{"formula": "Sc2AgAl", "sg": "Cmcm, No. 63", "xc": "r2SCAN+D3(BJ)-ATM", "calculated bandgap energy [eV]": 0.00}